Simulation summary

[r2SCAN+rVV10] vacuum-separated Hf₀.₅Zr₀.₅O₂ (011) slab containing 8 cation planes and constructed from the non-centrosymmetric orthorhombic structure (space group Pca2_1), polar axis c, Hf and Zr in alternate planes, at -1.5% biaxial strain, bare, faces named by its polarization as cut (remark: not checked against measurements; the film left that phase as it relaxed, and what it became depends on the search): mean bond length in cation layer 1 (counted from the polarization's positive face) = 2.104 Å, mean bond length in cation layer 2 (counted from the polarization's positive face) = 2.131 Å, mean bond length in cation layer 3 (counted from the polarization's positive face) = 2.116 Å, mean bond length in cation layer 4 (counted from the polarization's positive face) = 2.123 Å, mean bond length in cation layer 5 (counted from the polarization's positive face) = 2.123 Å, mean bond length in cation layer 6 (counted from the polarization's positive face) = 2.116 Å
[r2SCAN+rVV10] freestanding (1̄11)-oriented monoclinic HfO₂ (P21/c) thin film with a thickness of 5 cation layers, p(2×1) cell, clean slab (remark: not checked against measurements): mean bond length in cation layer 1 (counted from the surface, mean of both faces) = 2.106 Å, mean bond length in cation layer 2 (counted from the surface, mean of both faces) = 2.125 Å, mean bond length in cation layer 3 (counted from the surface, mean of both faces) = 2.124 Å
[r2SCAN+rVV10] freestanding (110)-oriented tetragonal ZrO₂ (P42/nmc) thin film with a thickness of 2 cation layers, indexed with a = 3.6 Å, b = 3.6 Å, c = 5.2 Å, coverage of 2 H₂O per 26 Å² on each surface (remark: not checked against measurements): mean bond length in cation layer 1 (counted from the surface, mean of both faces) = 2.180 Å